formula	symmetry	method	net magnetization [μ_B/atom]
BaYAu	P4/nmm, tetragonal	DFT (r2SCAN)	0.0